{"formula": "monoclinic GaCuSeTe", "sg": "Cm", "xc": "PBEsol", "average volume per atom [Å3/atom]": 20}
{"formula": "monoclinic GaInPAs", "sg": "Cm", "case": "+1.5% uniaxial strain along [010]", "xc": "PBE0@PBE", "calculated electronic band gap [eV]": 1.8}
{"formula": "trigonal Ga5InN6", "sg": "P3m1", "case": "+3% biaxial strain in the (0001) plane", "xc": "PBEsol", "average volume per atom [Å3/atom]": 13}
{"formula": "tetragonal perovskite lead titanate", "case": "+1.6% uniaxial strain along [110], other dimensions held", "xc": "PBEsol", "remark": "without LO-TO splitting", "ω_max(Γ) [1/cm]": 657, "measured": "unstrained PbTiO3 (tetragonal, P4mm): highest zone-centre phonon = 794 cm⁻¹ (single crystal, A1(LO3) mode, Raman)"}
{"formula": "3C-SiC", "sg": "F-43m", "xc": "PW91", "remark": "doubtful: it includes the strain energy of another functional's geometry", "relative energy E_rel (reference: P63mc structure) [meV atom⁻¹]": -0.32}
{"formula": "trigonal W3NbS7Se", "sg": "P3m1", "xc": "LDA", "density of states within about 0.4 eV of the Fermi energy [states/eV per atom]": 0.209}
{"formula": "orthorhombic Mn4Li4PAs3", "sg": "Amm2", "xc": "PBEsol", "density of states within about 0.4 eV of the Fermi energy [states/eV per atom]": 0.478, "spin polarization P close to the Fermi level [%]": 0.21, "highest spin magnetic moment among all atomic sites [μ_B]": 1.667}
{"formula": "orthorhombic MoHf3N2", "sg": "Amm2", "case": "+2.4% uniaxial strain along [001]", "xc": "r²SCAN", "density of states within about 0.2 eV of the Fermi energy [states/eV per atom]": 0.490}
{"formula": "monoclinic Al2In4N3Sb3", "sg": "Cm", "xc": "r²SCAN", "⟨d_NN⟩ (N site, 4-fold coordination) [Å]": 2.126}
{"formula": "monoclinic AlScInN3", "sg": "Cm", "xc": "PBE", "⟨d_NN⟩ (Sc site, 4-fold coordination) [Å]": 2.093}
{"formula": "monoclinic H4MnO2Br2", "sg": "C2/m", "case": "+3% uniaxial strain along [010], other dimensions held", "xc": "r²SCAN+rVV10", "remark": "not the ground state", "directional harmonic mean hole mass ⟨1/m_h*⟩⁻¹ [m_e]": 1.508, "highest spin magnetic moment among all atomic sites [μ_B]": 4.544}
{"formula": "SnGe3Si2N8", "sg": "Pm", "case": "+0.5% biaxial strain in the (001) plane", "xc": "LDA", "remark": "doubtful", "directional harmonic mean hole mass ⟨1/m_h*⟩⁻¹ [m_e]": 2.224}
{"formula": "orthorhombic ReMoS2Te2", "sg": "Imm2", "xc": "PBEsol", "average volume per atom [Å3/atom]": 21}
{"formula": "orthorhombic Sb2S3 (antimony trisulfide)", "sg": "Pnma", "xc": "PBE+D3(BJ)", "maximum distance from S to its first-shell neighbors [Å]": 2.670}
{"formula": "monoclinic Ni2CoFeB4", "sg": "Pm", "xc": "PBE", "cell parameter a [Å]": 3.926, "cell parameter along the b axis [Å]": 2.999, "unit-cell edge length c [Å]": 5.385, "mass density [g/cc]": 7.215, "average nearest-neighbor distance [Å]": 1.953, "lattice angle β of the conventional cell [°]": 91.07}
{"formula": "orthorhombic Si2GeO6", "sg": "C222", "case": "+2.25% biaxial strain in the (001) plane, other dimensions held", "xc": "PBEsol", "average in-plane stress (σ_xx + σ_yy)/2 (tensile > 0) [GPa]": 5.321}